Calculated properties

Formula  Symmetry  Case  Method  Remark  Result
Ir(111), with a quarter layer of O in fcc hollows (2×2)  -  C atom (in CO; bonded to O, and to O of the surface) of reacted Cr(CO)6 (split into C4CrO4 (on Ir), CO2 (with O from the slab, with no bond to the surface) and CO (on Ir)), coverage 0.98 per nm²  r2SCAN ΔSCF on r2SCAN+rVV10 geometries  not checked against measurements; other products may be lower  C 1s BE shift (adsorbate-free surface WF added, ref. C bound to O and Cr in Cr(CO)$_6$ gas) 1.27 eV; initial-state part of the C 1s shift (relative to C bonded to O and Cr in gaseous Cr(CO)6, after adding the adsorbate-free surface's work function) 1.87 eV; final-state (screening) part of the C 1s shift (relative to C bonded to O and Cr in gaseous Cr(CO)6, after adding the adsorbate-free surface's work function) -0.60 eV
(101)-oriented α-cristobalite SiO$_2$ with a single-silanol surface concentration of 4.9 × 10¹⁴ cm⁻²  -  C atom (in C12H14Y; bonded to 3 C and Y; one of 2 alike) of the adsorbed product of the step O-H* + Y(MeCp)3 → O-Y(MeCp)2* + MeCpH, coverage 0.61 × 10¹⁴ cm⁻²  PBEsol ΔSCF on r2SCAN+rVV10 geometries  not checked against measurements; the product may have lower forms  core-level C 1s binding-energy shift (relative to C bonded to 3 C and Y in gaseous Y(MeCp)3) -0.30 eV
4H-SiC  P63mc  Ge on Si's site next to Ti on Si's site, 4H polytype, charge 0, on the Si site with 4 C at 1.89 to 1.90 Å and the Si site with 4 C at 1.88 to 1.89 Å, atom: C with 2 Si at 1.86 Å, 1 Ge at 1.95 Å and 1 Ti at 2.01 Å, 2.0 Å from the defect  r2SCAN ΔSCF  such values missed their lab check  carbon 1s core-electron binding energy minus its value at the same site in the defect-free lattice -0.37 eV; ΔE$_B$(C 1s) relative to the perfect-crystal C site average -0.35 eV; initial-state contribution to the C 1s core-level shift relative to the same site in the perfect crystal -0.15 eV; final-state contribution to the C 1s core-level shift relative to the same site in the perfect crystal -0.22 eV
Si(111)–OH (one Si–OH bond on each surface Si)  -  C atom (in CH3; bonded to 3 H, and to Si of the surface) of reacted InMe3 (split into C2H7InO (with OH from the slab, with no bond to the surface) and CH3 (on Si)), coverage 0.87 × 10¹⁴ cm⁻²  PBEsol ΔSCF on r2SCAN+rVV10 geometries  not checked against measurements; an idealized termination; other products may be lower  C 1s core-level shift relative to C bonded to 3 H and In in gas-phase InMe3 -1.05 eV
bare Mo(110)  -  C atom (bonded to H and 2 C, and to 3 Mo of the surface; one of 2 alike) of intact adsorbed Mo(C6H6)2, coverage 0.89 per nm²  r2SCAN ΔSCF on r2SCAN+rVV10 geometries  not checked against measurements; partly dissociated, with a bond stretched by over 18%  core-level C 1s binding-energy shift (relative to C bonded to H, 2 C and Mo in gaseous Mo(C6H6)2, after adding the adsorbate-free surface's work function) -0.88 eV; initial-state part of the C 1s shift (relative to C bonded to H, 2 C and Mo in gaseous Mo(C6H6)2, after adding the adsorbate-free surface's work function) 1.60 eV; final-state (screening) part of the C 1s shift (relative to C bonded to H, 2 C and Mo in gaseous Mo(C6H6)2, after adding the adsorbate-free surface's work function) -2.48 eV
clean NiSi(010) surface (indexed in Pnma with b as the shortest axis)  -  C atom (bonded to H and 2 C; one of 2 alike) of intact adsorbed Pt(MeCp)Me3, coverage 0.89 × 10¹⁴ cm⁻²  r2SCAN ΔSCF on r2SCAN+rVV10 geometries  not checked against measurements; the thin slab distorts; the surface is metastable, as it has a lower form; partly dissociated, with a bond stretched by over 18%; at best metastable, as a reacted form is lower  core-level C 1s binding-energy shift (relative to C bonded to H, 2 C and Pt in gaseous Pt(MeCp)Me3, C-C 1.43 Å, C-Pt 2.33 Å, after adding the adsorbate-free surface's work function) -1.31 eV; initial-state part of the C 1s shift (relative to C bonded to H, 2 C and Pt in gaseous Pt(MeCp)Me3, C-C 1.43 Å, C-Pt 2.33 Å, after adding the adsorbate-free surface's work function) 0.79 eV; final-state (screening) part of the C 1s shift (relative to C bonded to H, 2 C and Pt in gaseous Pt(MeCp)Me3, C-C 1.43 Å, C-Pt 2.33 Å, after adding the adsorbate-free surface's work function) -2.10 eV
InGaZnO$_4$ (amorphous, 6.9 surface OH per nm²)  -  C atom (bonded to H, 2 C and Pt) of intact adsorbed Pt(MeCp)Me3, coverage 0.86 × 10¹⁴ cm⁻²  r2SCAN ΔSCF on r2SCAN+rVV10 geometries  not checked against measurements; one small patch, and a learned potential made the glass; the surface is metastable, as it has a lower form; partly dissociated, with a bond stretched by over 18%; a bond of the surface opens  core-level C 1s binding-energy shift (relative to C bonded to H, 2 C and Pt in gaseous Pt(MeCp)Me3, 1.42, 1.43 and 2.33 Å from its heavy neighbours) -1.38 eV; initial-state part of the C 1s shift (relative to C bonded to H, 2 C and Pt in gaseous Pt(MeCp)Me3, 1.42, 1.43 and 2.33 Å from its heavy neighbours) -0.53 eV; final-state (screening) part of the C 1s shift (relative to C bonded to H, 2 C and Pt in gaseous Pt(MeCp)Me3, 1.42, 1.43 and 2.33 Å from its heavy neighbours) -0.85 eV
clean TiN(100) slab  -  C atom (bonded to H and 2 C; one of 5 alike) of intact adsorbed PhSH, coverage 0.86 × 10¹⁴ cm⁻²  PBEsol ΔSCF on r2SCAN+rVV10 geometries  not checked against measurements  core-level C 1s binding-energy shift (relative to C bonded to H and 2 C in gaseous PhSH, a mean over 5 such atoms, after adding the adsorbate-free surface's work function) -2.40 eV
amorphous HfO2 with 6.7 OH per nm²  -  C atom (in C6H16HfN2; bonded to 3 H and C; one of 2 alike) of the adsorbed product of the step O-H* + O-Hf(NEtMe)3* → (O)2Hf(NEtMe)2* + HNEtMe (earlier: Hf(NEtMe)4 binds at O-H and loses NEtMe as HNEtMe), coverage 0.84 per nm²  PBEsol ΔSCF on r2SCAN+rVV10 geometries  not checked against measurements; one small patch, and a learned potential made the glass; the product may have lower forms  C 1s binding energy shift relative to C bonded to 3 H and one C in gas-phase Hf(NEtMe)4 -0.85 eV
hydrogen-passivated Ge(100)-2×1 surface with a single H on every dimer atom  -  C atom (in C5H5Mg; bonded to H, 2 C and Mg; one of 5 alike) of the adsorbed product of the step Ge-H* + MgCp2 → Ge-Mg(C5H5)* + CpH, coverage 0.78 × 10¹⁴ cm⁻²  HSE06 ΔSCF on r2SCAN+rVV10 geometries  not checked against measurements; the product may have lower forms  C 1s core-level shift with respect to C bound to H, 2 C and Mg in gas-phase magnesocene -0.47 eV
Al$_2$O$_3$ (amorphous, 7.2 surface OH per nm²)  -  C atom (bonded to 2 H, C and Si) of intact adsorbed (3-aminopropyl)triethoxysilane, coverage 0.45 × 10¹⁴ cm⁻²  r2SCAN ΔSCF on r2SCAN+rVV10 geometries  not checked against measurements; one small patch, and a learned potential made the glass; the surface is metastable, as it has a lower form  core-level C 1s binding-energy shift (relative to C bonded to 2 H, C and Si in gaseous APTES) 0.06 eV; initial-state part of the C 1s shift (relative to C bonded to 2 H, C and Si in gaseous APTES) 0.83 eV; final-state (screening) part of the C 1s shift (relative to C bonded to 2 H, C and Si in gaseous APTES) -0.77 eV
fluorinated monoclinic ZrO$_2$(001) surface with 7.5 bridging F atoms per nm²  -  C atom (in C3H9Si; bonded to 3 H and Si; C-Si 1.87 Å) of reacted SiMe3Cl (split into C3H9Si (on O) and Cl (on Zr)), coverage 0.93 × 10¹⁴ cm⁻²  r2SCAN ΔSCF on r2SCAN+rVV10 geometries  not checked against measurements; other products may be lower  C 1s binding energy minus that of C bonded to 3 H and one Si in Si(CH3)3Cl gas -0.62 eV; initial-state component of the C 1s core-level shift (CLS) with respect to C bonded to 3 H and Si in the free SiMe3Cl molecule 0.65 eV; ΔBE_FS(C 1s) vs. C bonded to 3 H and Si in gas-phase (CH3)3SiCl -1.27 eV
nitrided 4H-SiC(11$\bar{2}$0)/SiO$_2$ stack  -  added C atom (bonded to 1 O at 1.41 Å, 2 N at 1.53 to 1.55 Å and 1 C at 1.58 Å; 0.9 Å into the 4H-SiC from the interface) at C on Si's site (charge 0; 0.9 Å into the 4H-SiC from the interface) in a stack  r2SCAN ΔSCF on HSE06 geometries  atoms' shifts narrowly missed their lab check; one small model of the interface  C 1s XPS peak shift toward higher binding energy relative to the mean line inside defect-free 4H-SiC 6.06 eV
adsorbate-free Cu (111) facet  -  C atom (bonded to 2 H, C and Zn; one of 2 alike) of intact adsorbed ZnEt2, coverage 0.67 × 10¹⁴ cm⁻²  RPBE ΔSCF on r2SCAN+rVV10 geometries  not checked against measurements; at best metastable, as a reacted form is lower  core-level C 1s binding-energy shift (relative to C bonded to 2 H, C and Zn in gaseous ZnEt2, after adding the adsorbate-free surface's work function) -1.77 eV
clean GaAs(110) slab  -  C atom (bonded to 3 H and Si; one of 6 alike) of intact adsorbed SiMe3(NHSiMe3), coverage 0.74 × 10¹⁴ cm⁻²  r2SCAN ΔSCF on r2SCAN+rVV10 geometries  not checked against measurements  core-level C 1s binding-energy shift (relative to C bonded to 3 H and Si in gaseous SiMe3(NHSiMe3)) 0.07 eV; initial-state part of the C 1s shift (relative to C bonded to 3 H and Si in gaseous SiMe3(NHSiMe3)) 1.29 eV; final-state (screening) part of the C 1s shift (relative to C bonded to 3 H and Si in gaseous SiMe3(NHSiMe3)) -1.22 eV
clean InP(110) slab  -  C atom (in C2H5Zn; bonded to 3 H and C) of the adsorbed product of the step ZnEt2 → ZnEt* + Et*, coverage 0.68 × 10¹⁴ cm⁻²  HSE06 ΔSCF on r2SCAN+rVV10 geometries  not checked against measurements; the product may have lower forms  ΔBE(C 1s) relative to the C bonded to 3 H and C in gaseous diethylzinc -0.76 eV
AlN(10$\bar{1}$0) slab with each top Al terminated by a single NH$_2$ and each top N by a single H  -  C atom (in C5H7O2, which has no bond to the surface; bonded to H and 2 C) of reacted acetylacetone (enol) (split into C5H7O2 (with no bond to the surface) and H (on N)), coverage 1.08 × 10¹⁴ cm⁻²  r2SCAN ΔSCF on r2SCAN+rVV10 geometries  not checked against measurements; other products may be lower  C 1s CLS vs. gaseous acetylacetone (C site bonded to H and 2 C) -2.11 eV; initial-state part of the C 1s shift (relative to C bonded to H and 2 C in gaseous Hacac) -0.90 eV; final-state (screening) part of the C 1s shift (relative to C bonded to H and 2 C in gaseous Hacac) -1.21 eV
adsorbate-free Rh (111) facet  -  C atom (bonded to 3 H and N; one of 6 alike) of intact adsorbed ZrCp(NMe2)3, coverage 1.01 × 10¹⁴ cm⁻²  r2SCAN ΔSCF on r2SCAN+rVV10 geometries  not checked against measurements  C 1s XPS chemical shift vs. C bonded to 3 H and N in gas-phase CpZr[N(CH3)2]3 (adsorbate-free surface work function added) -0.23 eV
bare β-Si3N4(0001)  -  C atom (bonded to 2 H, N and C; C-N 1.52 Å, C-C 1.52 Å; one of 3 alike) of intact adsorbed SiH2(NEt2)2, coverage 0.67 per nm²  HSE06 ΔSCF on r2SCAN+rVV10 geometries  not checked against measurements; the surface is metastable, as it has a lower form; partly dissociated, with a bond stretched by over 18%; at best metastable, as a reacted form is lower  core-level C 1s binding-energy shift relative to C bonded to 2 H, N and C in gaseous SiH2(NEt2)2 0.31 eV
bare CoSi$_2$(111) slab whose topmost trilayer is Si–Co–Si  -  C atom (bonded to 3 H and In; one of 3 alike) of intact adsorbed InMe3, coverage 0.91 × 10¹⁴ cm⁻²  PBEsol ΔSCF on r2SCAN+rVV10 geometries  not checked against measurements; at best metastable, as a reacted form is lower  chemical shift ΔE$_b$ of the C 1s core level, vacuum-referenced by adding the adsorbate-free surface's work function, relative to C bound to 3 H and In in an isolated In(CH3)3 molecule -2.19 eV
hydroxylated anatase TiO$_2$(001) surface (4.7 terminal OH/nm²)  -  C atom (in C6H18N3Zr; bonded to 3 H and N; one of 6 alike) of the adsorbed product of the step O-H* + Zr(NMe2)4 → O-Zr(NMe2)3* + HNMe2, coverage 0.78 × 10¹⁴ cm⁻²  PBEsol ΔSCF on r2SCAN+rVV10 geometries  not checked against measurements; the real surface's full reconstruction is left out; the product may have lower forms  ΔBE C 1s vs. isolated Zr(NMe2)4 molecule (C bonded to 3 H and N, 8-atom average) -0.21 eV
hydroxylated w-ZnO(0001) with a bridging OH coverage of 5.6 nm⁻²  -  C atom (in CH4GaO; bonded to 3 H and Ga) of the adsorbed product of the step O-GaMe2* + H2O → O-GaMe(OH)* + CH4 (earlier: GaMe3 binds at O-H and loses Me as CH4), coverage 0.92 × 10¹⁴ cm⁻²  PBEsol ΔSCF on r2SCAN+rVV10 geometries  not checked against measurements; the slab has an unscreened polarization field; the product may have lower forms  ΔE$_B$(C 1s) relative to gas-phase TMGa (C bound to 3 H and Ga) -2.05 eV
hydrogen-free diamond(100) (2×1) symmetric-dimer surface  -  C atom (bonded to H and 2 C, and to C of the surface; one of 3 alike) of intact adsorbed pyridine, coverage 0.99 × 10¹⁴ cm⁻²  HSE06 ΔSCF on r2SCAN+rVV10 geometries  not checked against measurements  C 1s core-level shift relative to C bonded to H and 2 C in gas-phase pyridine, averaged over 3 such atoms -0.22 eV
rutile SnO$_2$(110) hydroxylated to 4.7 terminal OH and 4.7 bridging OH per nm²  -  C atom (in C2H6In; bonded to 3 H and In; one of 2 alike) of the adsorbed product of the step O-H* + InMe3 → O-InMe2* + CH4, coverage 0.78 × 10¹⁴ cm⁻²  r2SCAN ΔSCF on r2SCAN+rVV10 geometries  not checked against measurements; the product may have lower forms  C 1s core-level shift relative to C bonded to 3 H and In in gas-phase InMe3 -0.58 eV; ΔBE_initial(C 1s) vs. C bonded to 3 H and In in gas-phase InMe3 0.42 eV; ΔBE_FS(C 1s) vs. C bonded to 3 H and In in gas-phase In(CH3)3 -1.00 eV